When H adatom on Al-terminated Al3Ta(110) is calculated with r²SCAN+rVV10//rev-vdW-DF2 (remark: the same calculation in rev-vdW-DF2 missed its lab check), the formation energy relative to H2(g) is 0.05 eV. When NRe3 in #187 (no grain boundaries, completely diffuse surface scattering, orientation average) is calculated with RPBE + a Boltzmann size-effect model (remark: not checked against measurements; its bulk resistivity comes from a calculation that missed its lab check), the resistivity of a 5 nm wide square wire at 295 K is 34.5 μΩ-cm, the resistivity of a 10 nm wide square wire at 295 K is 24.9 μΩ-cm, the resistivity of a 20 nm wide square wire at 295 K is 20.2 μΩ-cm and the resistivity of a 50 nm wide square wire at 295 K is 17.6 μΩ-cm. When the etch step (*O)3SiF + CHF3(g) → (*O)2SiF2 + *OCHF2 (CHF3 breaking the Si-O back bond) on SiO2(101) (α-cristobalite, 4.9 F/nm²) (1.63 nm² supercell) is calculated with rev-vdW-DF2//r²SCAN+rVV10 (remark: r2SCAN+rVV10 missed its lab check on barriers), the intrinsic activation barrier (referenced to the adsorbed reactants) is 2.68 eV, the E_TS (relative to separated reactants) is 2.48 eV, the reverse barrier is 1.90 eV and the overall reaction barrier, taken as the greatest climb from any state to one after it is 2.68 eV. When the association complex formed by MoO2Cl2 and Al(CH3)3 in the gas phase before they exchange ligands to yield MoO2(CH3)Cl and Al(CH3)2Cl (singlet state) is calculated with PBE0-D3(BJ)//ωB97X-D3(BJ) (remark: not checked against measurements), the enthalpy at 298 K with respect to the infinitely separated reactants is -41.9 kJ/mol. We ran HSE06 on r²SCAN+rVV10 geometries on the layered hexagonal polymorph of GaN (kept unbuckled) containing 2.08% beryllium in its cation sublattice and 2.08% oxygen in its anion sublattice (zero external stress, random alloy modelled by one Ga47BeN47O SQS) (remark: not checked against measurements) and found that its energy referenced to the wurtzite polymorph is 477.4 meV per formula unit. We ran r²SCAN+rVV10//rev-vdW-DF2 on the reaction cyclo[CCCHCHCH]* → CCHCHCHC* on Al/Ni-terminated NiAl(110) (remark: the same calculation in rev-vdW-DF2 missed its lab check) and found that its forward activation barrier from the adsorbed reactant is 0.76 eV. When atomic H coadsorbed with Cp on Ru(10-15) (Cp preadsorbed at 2.4 per nm²) (1.69 nm² surface supercell) is calculated with rev-vdW-DF2 (remark: the search may have missed a lower arrangement of the layer), the total net Bader charge summed over the adsorbate atoms is -0.27 e, the change in surface work function after adsorption is 0.03 eV and the harmonic ν_max of the adsorbate is 1295 cm^-1. When IrZr in #63 is calculated with RPBE + Boltzmann transport (remark: the same calculation in r2SCAN missed its lab check), the electron-phonon resistivity at 373 K along [100] is 10.3 μΩ-cm, the ρ_ph along the b axis at 373 K is 55.7 μΩ-cm, the electrical resistivity due to phonon scattering at 373 K, current along c is 20.2 μΩ-cm and the direction-averaged phonon-limited resistivity at 373 K is 18.3 μΩ-cm. We ran ωB97M-V//ωB97X-D3(BJ) on the gas-phase dissociative ionization e⁻ + MnCl2 → MnCl⁺ + Cl + 2 e⁻ (remark: not checked against measurements) and found that its 0 K thermochemical limit for the reaction is 12.36 eV. When Se-site Sb in S3SeZn4 in #215 (ordered structure, atoms exchanged with the bulk elements) is calculated with r²SCAN with HSE06 band edges (remark: not checked against measurements), the formation energy with the Fermi level at midgap is 3.01 eV and the defect charge state q (E_F at midgap) is -1 e. We ran r²SCAN+rVV10 on the reaction MoOF4 → MoOF3* + F* on non-crystalline HfO2 with 6.7 surface OH groups per square nanometer (1.19 nm² surface unit cell) (remark: one patch of a glass that a learned potential made; other bonds change too) and found that its atoms-in-molecules (AIM) charge of the reacting Hf atom at the transition state is 2.76 e, its atoms-in-molecules (AIM) charge of the reacting O atom at the transition state is -1.12 e, its atoms-in-molecules (AIM) charge of the reacting Mo atom at the transition state is 2.93 e and its atoms-in-molecules (AIM) charge of the reacting F atom at the transition state is -0.76 e. When BCl3 on Cl-terminated Si0.5Ge0.5(100)-(2×1), with one Cl per dimer atom (adsorbed without dissociation, 0.82/nm²) is calculated with r²SCAN+rVV10 (remark: not checked against measurements; one random arrangement of the alloy), the E_ads (negative for stable adsorption) is -0.26 eV. When the gas-phase dissociative ionization e⁻ + SnF(NH2) → SnF⁺ + NH2 + 2 e⁻ is calculated with ωB97M-V//ωB97X-D3(BJ) (remark: not checked against measurements), the 0 K thermochemical limit for the reaction is 10.56 eV. We ran ωB97X-D3(BJ) on gaseous SnH3(tBu)⁻ (doublet, anion of: (tert-butyl)trihydridotin) (remark: the ion is at best metastable) and found that its vibrational zero-point energy is 3.726 eV. We ran r²SCAN+rVV10 on wurtzite Al0.67Sc0.33N with Be on 12.5% of the cation sites and compensating vacancies on 4.17% of the N sites (stress-free, one quasi-random Al26Sc16Be6N46 cell, uniform polarization reversal through the layered hexagonal structure) and found that its V‡ per cation site is 21.57 Å3, its c/a ratio at the transition state is 1.268 and its calculated electronic band gap (at the transition state) is 0.9 eV. When an O atom (bonded to 2 In and 1 Zn; 3.36 Å from the defect) at an O vacancy (charge +2; the missing O was bonded to 1 In and 2 Ga; nearest metals Ga at 2.4 Å, Zn at 2.7 Å, Ga at 2.7 Å, In at 2.8 Å and Zn at 2.8 Å) in a-InGaZnO4 cooled at a rate of 3 × 10¹² K/s is calculated with LAK on r²SCAN geometries (remark: such values missed their lab check; a learned potential made the glass), the oxygen-17 quadrupolar coupling C_Q is 4.59 MHz. When interstitial F in non-crystalline In-Zn oxide of metal ratio In:Zn = 1:1 (site where it relaxes to a fluoride ion in the -1 charge state, d(F–In) = 2.12 Å, d(F–Zn) = 2.27, 2.38 Å, E_F = E_C, μ_F = ½E(F2)) is calculated with HSE06 (relaxed in HSE06) (remark: a learned potential made the glass; not checked against measurements; one site in one model), the E_f (q = -1) is -2.95 eV. When the gas-phase reaction Pb(NEt2)2 → Pb(NHEt)(NEt2) + C2H4 is calculated with transition-state theory on r²SCAN-D4//PBE0-D3(BJ) (remark: not checked against measurements), the log10[k∞(200 °C)/s⁻¹] is -11.8, the log10[k∞(300 °C)/s⁻¹] is -7.4 and the log10[k∞(400 °C)/s⁻¹] is -4.3. We ran PBE0-D3(BJ)//ωB97X-D3(BJ) on electron-impact ion-pair formation from gas-phase Ru(CO)2(PF3) producing Ru(CO)(PF3)⁻ and CO⁺ (remark: not checked against measurements) and found that its 0 K thermochemical limit for the reaction is 14.15 eV. We ran LC-ωPBE-D3(BJ)/SMD//B3LYP-D4 on the Si(NHSiH3)3-NH2 + N(CH3)4⁺/OH⁻ reaction in water (Si–N cleavage, silicon nitride cluster model) (extra explicit H2O: 3, etchant: 1 mol/L, preassociated, mechanism: associative) (remark: this method missed its lab check) and found that its ΔG(separated reactants → reactant complex) at 25 °C is 23.7 kJ/mol, its G_rel of the 1st TS (forming Si–O bond, 25 °C, zero at separated reactants) is 50.9 kJ/mol, its Gibbs free energy of the first intermediate (adduct) relative to the separated reactants at 25 °C is 21.2 kJ/mol, its relative free energy of the second transition structure (H transfer) at 25 °C, with the sum of the isolated reactants set to zero is 38.1 kJ/mol, its G_rel of intermediate 2 (adduct, 25 °C, reference: reactants at infinite separation) is 9.0 kJ/mol and its free energy at 25 °C of the third activated complex (cleavage of the Si-N bond) with the separated reactants taken as zero is 11.9 kJ/mol. When an isolated pair of neutral C and Sr atoms (lowest electronic state found, head-on collision, by centre-of-mass energy) is calculated with scalar-relativistic Hartree-Fock (remark: not checked against measurements), the internuclear separation at closest approach for E = 1000 eV is 0.3937 angstrom and the internuclear separation at closest approach for E = 3000 eV is 0.2456 angstrom. When the gas-phase reaction Bi(vinyl)3 → BiH(vinyl)2 + C2H2 is calculated with ωB97M(2)//PBE0-D3(BJ) (remark: not checked against measurements; a lower saddle may have been missed), the enthalpy of activation at 298 K (one step) is 286.7 kJ/mol. We ran r2SCAN on the interstitial-type Frank partial dislocation in AsGa in #216 (Burgers vector 1/3⟨111⟩, line along ⟨110⟩, fault plane (111), core structure: 5/7 ring, with every atom fourfold, dipole array with cores 20 Å apart) (remark: not checked against measurements; the cell has little or no gap, so it may not be converged) and found that its d_min(Ga-As) at the As core is 2.36 angstrom, its largest Ga–As bond distance at the As core is 2.61 angstrom, its smallest As-As bond distance at the As core is 2.40 angstrom and its maximum As–As bond length at the As core is 2.71 angstrom. We ran HSE06 on r²SCAN+rVV10 geometries on the 180° domain boundary on (11-20) in wurtzite Al0.917B0.083N ((11-20) armchair IDB, one 240-site random-alloy cell) (remark: not checked against measurements) and found that its domain-wall energy is 300 mJ/m² and its average activation energy per unit wall area for moving a flat domain wall by one step is 270 mJ/m². We ran ωB97M-V/C-PCM//B3LYP-D4 on the aqueous cleavage of the Si-Si bond of SiF3-SiH3 (a cluster model of silicon) by OH⁻ (3 further explicit waters, etchant at 1 mol/L, associative path) (remark: this method missed its lab check; in ωB97M-V/SMD it lies below a neighboring minimum, so is no barrier from that side) and found that its ΔG‡ of TS2 (2 H transfers) measured from the separated reactants at 25 °C is 10.4 kJ/mol. We ran harmonic transition-state theory on RPBE//rev-vdW-DF2 on W(CH3)* + H* → W* + CH4* on W(110) (remark: only an estimate, as no saddle converged) and found that its log10 of the forward rate constant in s⁻¹ at 200 °C, per site at unit coverages is 2.8, its log10 of the forward rate constant in s⁻¹ at 300 °C, per site at unit coverages is 4.5, its log10 of the forward rate constant in s⁻¹ at 400 °C, per site at unit coverages is 5.7 and its log10 of the reverse rate constant in s⁻¹ at 300 °C, per site at unit coverages is 7.3. When ferroelectric Pca21-phase Hf0.5Zr0.5O2 with uncompensated V_O (1.56% of O sites) ((001) film with ε_xx = ε_yy = -2% in the film plane, one Hf16Zr16O63 SQS supercell, all polar units switched together via the tetragonal phase) is calculated with r2SCAN (remark: not checked against measurements), the switching barrier E_b is 61.9 meV per formula unit, the energy difference between the reversed and initial states at fixed dopant positions is -0.1 meV per formula unit and the half the switched polarization along c is 59.3 μC cm⁻². We ran RPBE-D3//r²SCAN+rVV10 on InMe3 adsorbed on fluorinated wurtzite ZnO(10-10), with 11.9 F per nm² (coverage 0.75 per nm², reacted: split into InC2H6 (on F and O) and CH3 (on Zn), 1 In-C bond opened) (remark: not checked against measurements; the surface is metastable, as it has a lower form; other products may be lower) and found that its energy change on reactive adsorption of the gas-phase molecule (negative if exothermic) is -1.63 eV. We ran PBE0-D3(BJ)//ωB97X-D3(BJ) on the gas-phase dissociative ionization e⁻ + InMe2(NH2) → InMe(NH2)⁺ + CH3 + 2 e⁻ (remark: not checked against measurements) and found that its 0 K thermochemical limit for the reaction is 8.84 eV. When a perovskite SrTiO3 supercell of 8 formula units with 2 Ti replaced by Nb and 1 Sr removed (most stable configuration found, fully relaxed, P2 symmetry, pseudocubic a ≤ b ≤ c, clamped single-domain values at 0 K) is calculated with r²SCAN+rVV10 with PBEsol's Born charges and ε∞ (remark: this method missed its lab check; the cell is polar, so this may be a frozen ferroelectric's response; omits the quantum motion that keeps real SrTiO3 non-polar), the b-axis large-signal dielectric constant κ for a ±1 MV/cm field swing is 205, the field-induced polarization along b at 1 MV/cm is 18.06 μC cm⁻² and the volumetric capacitive energy density at 1 MV cm⁻¹ along b is 7.38 J/cm³. When the reaction SnH4(g) → SnH3* + H* (dissociative adsorption) at neighbouring atoms of two dimers in one row (bare Si and bare Si) on clean silicon (001) surface with a 2×1 reconstruction (surface cell area 2.36 nm²) is calculated with r²SCAN+rVV10 (remark: a state with two lone dangling bonds may have a lower, spin-polarized form), the difference in zero-point energy between the product and the separated reactants (product minus reactants) is 0.07 eV. We ran ωB97M-V//ωB97X-D3(BJ) on the gas-phase dissociative electron attachment e⁻ + AlMe2(GeH3) → AlMe2 + GeH3⁻ (remark: not checked against measurements) and found that its 0 K thermochemical limit for the reaction is 1.39 eV.